DFT results

Within r2SCAN, RbTe₆ (rubidium telluride) in No. 15 (r2SCAN-optimized geometry with lattice parameters b < a < c) (remark: without dispersion, so weakly bound layers or chains may lie too far apart) is found to have a product ρλ of resistivity and mean free path (constant mean free path, from the conductivity's mean over directions) of 40.7 ×10⁻¹⁶ Ω m². Within PBE0-D3(BJ)//ωB97X-D3(BJ), the Ir(SiH₃)⁻ + CO channel of dissociative attachment to Ir(SiH₃)(CO) in the gas phase (remark: not checked against measurements) is found to have a thermochemical threshold energy at 0 K of 0.81 eV. BaCdGe (barium cadmium germanide) in No. 194 (relaxed using the r2SCAN functional) was studied in HSE06 (remark: its Fermi surface is small, so slight doping could change this greatly), where its product ρλ of resistivity and mean free path (constant mean free path, along a) equals 321 ×10⁻¹⁶ Ω m², its product ρλ of resistivity and mean free path (constant mean free path, along c) equals 855 ×10⁻¹⁶ Ω m² and its product ρλ of resistivity and mean free path (constant mean free path, from the conductivity's mean over directions) equals 406 ×10⁻¹⁶ Ω m². Within transition-state theory on CCSD(T)//PBE0-D3(BJ), the gas-phase reaction Sb(OiPr)3 + NH3 → Sb(NH2)(OiPr)2 + iPrOH (remark: not checked against measurements; the barrier from the reactants' complex may be much higher) is found to have a log10 of the rate per molecule in s⁻¹ under 100 Pa of the co-reactant (200 °C) of -5.0, a log10 of the rate per molecule in s⁻¹ under 100 Pa of the co-reactant (300 °C) of -3.7 and a log10 of the rate per molecule in s⁻¹ under 100 Pa of the co-reactant (400 °C) of -2.8. Within LDA, rock-salt Al₀.₆₇Sc₀.₃₃N with 18.8% of the cations replaced by Be and 6.25% of the N atoms removed for charge neutrality (stress-free, Al₂₃Sc₁₆Be₉N₄₅ SQS supercell, one configuration) (remark: the same calculation in r2SCAN+rVV10 missed its lab check) is found to have an energy relative to the wurtzite phase of 0.2 meV per formula unit. the aqueous cleavage of the Si-N bond of Si(NH2)3-NHSiH3 (a cluster model of silicon nitride) by water (helped by acetic acid) (3 further explicit waters, etchant at 1 mol/L, associative path) was studied in PBE0-D3(BJ)/SMD//B3LYP-D4 (remark: this method missed its lab check; the change with temperature is unreliable; ωB97M-V's Si-N barriers are far below those from measured etch rates), where its log10 of the Eyring rate per bond in s⁻¹ (80 °C, 1 mol/L of etchant) equals 8.1. Within r2SCAN ΔSCF on r2SCAN+rVV10 geometries, an O atom (in C2H6AlO3; bonded to 2 O) of the adsorbed product of the step O-AlMe2* + O3 → O-AlMe(CH2-OOOH)* (earlier: AlMe3 monomer binds at O-H and loses Me as CH4) on α-cristobalite SiO2(101) with 4.9 single silanols per nm² (coverage 0.61 per nm²) (remark: not checked against measurements; the product may have lower forms) is found to have an initial-state part of the O 1s shift (relative to O bonded to 2 O in gaseous O3) of -4.91 eV. Within r2SCAN, an O atom (bonded to 1 In, 1 Ga and 1 Zn; 2.73 Å from the defect) at interstitial H (charge -1; as H on metal; nearest metals Zn at 1.6 Å, In at 2.0 Å, Zn at 2.5 Å, Zn at 2.5 Å and Ga at 3.0 Å) in amorphous InGaZnO₄ (a-InGaZnO₄) (remark: not checked against measurements; a learned potential made the glass; usually not the lowest form at this charge; without the cell's charged background, about 0.2 eV higher per unit of positive charge; with the core hole its sign may differ) is found to have an initial-state O 1s binding-energy shift (relative to its element's mean in the defect-free film) of -0.56 eV and an initial-state O 1s binding-energy shift (relative to the same atom without the defect) of -0.40 eV. a free-standing (011) slab of antipolar orthorhombic (Pbca) ZrO₂ with 8 cation layers (indexed with a = 10.1 Å, b = 5.3 Å, c = 5.1 Å, coverage of 3 H₂O per 74 Å² on each surface) was studied in r2SCAN+rVV10 (remark: not checked against measurements), where its energy relative to the bulk monoclinic (P21/c) phase and free H2O at 0 K equals 212.7 meV per cation and its energy of the crystal that it was cut from relative to the bulk monoclinic (P21/c) phase equals 21.0 meV per cation. Within rev-vdW-DF2, RhI adsorbed on RhSi(011) (MnP type, b < a < c setting) with Si termination (remark: this method missed its lab check) is found to have a formation energy (against Rh(s), HI(g) and H2(g)) of -1.32 eV. Within ωB97X-D3(BJ), the complex formed between Si(OCH₃)₃(CH₂CH₂CH₃) and SiF(OH)(OSiH₃)₂ before they react in the gas phase to yield Si(OCH₃)₂(CH₂CH₂CH₃)(OSiF(OSiH₃)₂) and CH₃OH (singlet; second reactant: a molecular model of a silanol beside a fluoride; surface modeled: silica) is found to have an entropy at 298 K and 1 bar relative to the separated reactants of -217.0 J/(mol K) and a total Hirshfeld charge on the first reactant's atoms of 0.17 e. A Pd atom occupying an Al lattice site (Pd_Al) in wurtzite aluminum nitride (neutral defect with 3 unpaired electrons, concentration 1 × 10²⁰ cm⁻³, directionally averaged) was studied in HSE06 (partly with r2SCAN force constants) + T-matrix and Boltzmann transport (remark: the same calculation in r2SCAN missed its lab check; leaves out scattering by the defect's spin or reorientation), where its lattice thermal conductivity at 200 K equals 181 W/(m K), its lattice thermal conductivity at 400 K equals 107 W/(m K) and its lattice thermal conductivity at 600 K equals 77.3 W/(m K). Cu on Hf's site in HfZrO4 in Pc (net spin 3 μB at charge +2 and 4 μB at charge +1, in a metastable form at charge +2) was studied in r2SCAN (remark: the same atoms are lower as another defect; may be a broken-symmetry spin state; one charge is never the lowest (negative U); the spin is unsure; one charge would lose its carrier to a band; the host also self-traps holes; from an extrapolated curve; such barriers missed their lab check, and real ones can be far lower), where its classical capture barrier from the configuration-coordinate curves (hole capture at charge +1) equals 0.24 eV and its Marcus capture barrier (hole capture at charge +1) equals 0.24 eV. Within r2SCAN, SrRh₂P₂ (strontium rhodium phosphide) in No. 139 (relaxed using the r2SCAN functional) is found to have a ballistic conductance per area (across the (001) plane) of 0.443 ×10¹⁵ S/m², a ballistic conductance per area (across the (100) plane) of 0.548 ×10¹⁵ S/m², a ballistic conductance per area (across the (110) plane) of 0.584 ×10¹⁵ S/m², a ballistic conductance per area (across the (101) plane) of 0.549 ×10¹⁵ S/m² and a ballistic conductance per area (across the (111) plane) of 0.583 ×10¹⁵ S/m². Within HSE06 on r2SCAN geometries, an O vacancy holding one H (charge 0; as H on metal; the missing O was bonded to 2 Ga and 1 Zn; nearest metals Ga at 1.6 Å, Ga at 1.9 Å, Zn at 2.5 Å, Zn at 3.0 Å and Zn at 3.3 Å) in amorphous gallium zinc oxide with an atomic Ga:Zn ratio of 1:1 (remark: not checked against measurements; a learned potential made the glass; this form is never the stable one in HSE06) is found to have a standard deviation of the whole ESR pattern from In, Ga and H hyperfine splittings of 84.6 mT, a standard deviation of the whole ESR pattern from In, Ga and H hyperfine splittings (without the nucleus that adds most) of 8.3 mT and a participation ratio of the spin (as a share of a cell of about 160 atoms) of 0.037. the gas-phase reaction TiCl3(Me-amd) → TiCl2(Me-amd) + Cl (Me-amd: N,N'-dimethylacetamidinato) was studied in a collision-limit estimate on CCSD(T)//PBE0-D3(BJ) (remark: not checked against measurements), where its log10 of an upper bound on the high-pressure rate constant in s⁻¹ (200 °C) equals -19.4, its log10 of an upper bound on the high-pressure rate constant in s⁻¹ (300 °C) equals -13.1 and its log10 of an upper bound on the high-pressure rate constant in s⁻¹ (400 °C) equals -8.7. An O atom (bonded to 2 In and 1 Ga; to 3 In and 1 Ga without the defect; 2.18 Å from the defect) at an O vacancy (charge +2; the missing O was bonded to 1 In, 1 Ga and 1 Zn; nearest metals Ga at 1.9 Å, In at 2.1 Å, Zn at 2.3 Å, Zn at 3.2 Å and Zn at 3.3 Å) in amorphous 1:1:4 indium-gallium-zinc oxide was studied in HSE06 on r2SCAN geometries (remark: such values missed their lab check; a learned potential made the glass; includes a lasting rearrangement of the glass), where its quadrupole coupling C_Q of ¹⁷O equals 4.37 MHz. Within RPBE ΔSCF on r2SCAN+rVV10 geometries, an F atom (bonded to Al of the surface) of reacted XeF2 (split into Xe (on Ru), F (on Al) and F (on Al and Ru)) on pristine RuAl (110) facet (θ = 1.00 nm⁻²) (remark: not checked against measurements; other products may be lower) is found to have a core-level F 1s binding-energy shift (relative to F bonded to Xe in gaseous XeF2, after adding the adsorbate-free surface's work function) of -2.66 eV. Within CCSD(T)//ωB97X-D3(BJ), gaseous AlH(NMe2)2 (name: bis(dimethylamido)hydridoaluminium) (remark: not checked against measurements) is found to have an adiabatic ionization energy of 7.80 eV. the ligand exchange [Cu(H₂O)₄]⁺ + C₂H₃N → [Cu(C₂H₃N)(H₂O)₃]⁺ + H₂O in water (ligand, in any protonation state: acetonitrile) was studied in LC-ωPBE-D3(BJ)/SMD//B3LYP-D4 with no outer waters (remark: the same calculation in ωB97M-V/SMD missed its lab check; the method's mean absolute error on like measurements is 8.8 log units), where its log10 of the binding constant at 25 °C equals 5.5. Within PBEsol, NaCl-type AlN with Nd substituting 8.33% of the cations (stress-free, Al₄₄Nd₄N₄₈ SQS supercell, one configuration) (remark: the same calculation in r2SCAN+rVV10 missed its lab check) is found to have an energy relative to the wurtzite phase of 323.9 meV per formula unit. F occupying the oxygen site in amorphous 3:1:2 In-Ga-Zn oxide (parent site O, CN = 3: Ga (1.80 Å), In (2.07 Å), In (2.24 Å)) was studied in HSE06 (relaxed in HSE06) (remark: a learned potential made the glass; not checked against measurements; one site in one model), where its reaction energy of filling the O vacancy (negative if favourable) (from ½F2, charge 0 when empty and +1 when filled, Fermi level at the conduction band minimum) equals -4.37 eV and its reaction energy of filling the O vacancy (negative if favourable) (from ½F2, charge +2 when empty and +1 when filled, Fermi level at the conduction band minimum) equals -4.11 eV. Within LAK on r2SCAN geometries, a Zn atom (bonded to 4 O; 2.51 Å from the defect) at interstitial H (charge -1; as a hydroxyl; nearest metals Zn at 2.4 Å, Zn at 2.5 Å, Zn at 2.6 Å, In at 2.8 Å and Zn at 3.1 Å) in amorphous In-Ga-Zn oxide (In:Ga:Zn = 1:1:2) (remark: such values missed their lab check; a learned potential made the glass; it may ionize in a larger cell; metals trap two of the electrons, and in HSE06 such forms are almost never as stable as charge +1) is found to have a quadrupole coupling C_Q of ⁶⁷Zn of 31.0 MHz. Within ωB97M-V//ωB97X-D3(BJ), removal of one neutral chlorine atom from VOCl⁺ in vacuum to leave VO⁺ (remark: not checked against measurements) is found to have a dissociation energy at 0 K of 2.82 eV.